Calculated properties

Sn substituting for In (site 2 of 3) in YSc3In3N7 in Cm (1 in 9) was studied in DFT-HSE06 (remark: doubtful: it includes the strain energy of another functional's geometry), where its substitutional energy equals 1.49 eV.

Within DFT-PBEsol, Zr substituting for Nb (site 3 of 6) in Nb3S5 in P1 (1 in 12) is found to have a substitutional energy of -0.63 eV.

A Se-for-Br substitution (SeBr) in a sheet of lanthanum dibromide (1 in 24) was studied in WC (remark: doubtful: it includes the strain energy of another functional's geometry), where its substitutional energy equals 0.33 eV.

Within SevenNet-l3i5 (machine-learned potential), a S-for-O substitution (SO) in sodium peroxide in P63/mmc (1 in 16) is found to have a substitutional energy of 0.48 eV.

Within DFT-r2SCAN, a Hf-for-Ti substitution (HfTi) (site 1 of 2) in TaTi3C4 in Cmmm (1 in 12) is found to have a substitutional energy of 0.15 eV.

A Se-for-Ti substitution (SeTi) in tetragonal lead titanate (1 in 8) was studied in r2SCAN+rVV10, where its substitutional energy equals 8.60 eV.

A Te-for-Sb substitution (TeSb) (site 1 of 3) in ordered In0.5Al0.5P0.25Sb0.75 in P1 (1 in 12) was studied in optB86b-vdW (remark: doubtful: it includes the strain energy of another functional's geometry), where its substitutional energy equals 0.18 eV.

A Ni-for-Cd substitution (NiCd) in cadmium telluride (1 in 16) was studied in SevenNet-l3i5 (machine-learned potential), where its substitutional energy equals 1.26 eV.

Ru substituting for Ga in zinc-blende GaP in F-43m (1 in 27) was studied in DFT-r2SCAN (remark: doubtful), where its substitutional energy equals 1.62 eV.

A Br-for-Se substitution (BrSe) in ordered ScSe0.5S0.5 in P63/mmc (1 in 8) was studied in DFT-r2SCAN, where its substitutional energy equals 1.33 eV.

A Si-for-Ga substitution (SiGa) (next to 1 As and 3 Sb) in ordered GaAs0.5Sb0.5 in Pmn21 (1 in 16) was studied in DFT-r2SCAN (remark: doubtful), where its substitutional energy equals 1.54 eV.

Al substituting for Zn in Sr2Zn2Sb2O in P63/mmc (1 in 12) was studied in DFT-r2SCAN, where its substitutional energy equals 0.24 eV.

Sn substituting for Nb in CrTa2NbC4 in R3m (1 in 4) was studied in DFT-HSE06, where its substitutional energy equals 5.89 eV.

Zn substituting for Ag in PtAg2Cu3 in Pmmm (1 in 12) was studied in PET-MAD-S 1.6 (machine-learned potential), where its substitutional energy equals -1.04 eV.

Within PET-OMat-S (machine-learned potential), As substituting for P in BaHfP2O8 in C2/m (1 in 6) is found to have a substitutional energy of 4.09 eV.

Within MACE-MPA-0 (machine-learned potential), a C-for-S substitution (CS) (site 8 of 8) in zinc sulfide in P3m1 (1 in 24) is found to have a substitutional energy of 5.49 eV.

Within DFT-PBEsol, Cr substituting for Fe in V3Fe in Pm-3n (1 in 8) is found to have a substitutional energy of 0.87 eV.

Within DFT-PBEsol, a Zr-for-Ti substitution (ZrTi) in TiNbCo4Al2 in P-4m2 (1 in 4) is found to have a substitutional energy of 0.48 eV.

Within DFT-HSE06, Fe substituting for Ir (site 1 of 3) in Ir5Al in Cmmm (1 in 30) is found to have a substitutional energy of 0.00 eV.

Within PET-OMAD-S (machine-learned potential), a Tl-for-In substitution (TlIn) in Sr2Pt4Zn3In in P-4m2 (1 in 4) is found to have a substitutional energy of 0.76 eV.

Within DFT-r2SCAN, an As-for-P substitution (AsP) (next to 2 P and 2 W) in WP4 in C2/c (1 in 24) is found to have a substitutional energy of 0.61 eV.

As substituting for S (site 1 of 3) in PtTa2S6 in C2/m (1 in 18) was studied in PET-OMAD-S (machine-learned potential) (remark: doubtful: it includes the strain energy of another functional's geometry), where its substitutional energy equals 1.60 eV.

Within DFT-r2SCAN, a Cu-for-Sn substitution (CuSn) in SnGe6Se3Te4 in Cm (1 in 4) (remark: doubtful: it includes the strain energy of another functional's geometry) is found to have a substitutional energy of 0.57 eV.

A Sn-for-Al substitution (SnAl) in LiCd2AlSe4 in I-4 (1 in 5) was studied in SevenNet-l3i5 (machine-learned potential), where its substitutional energy equals 1.55 eV.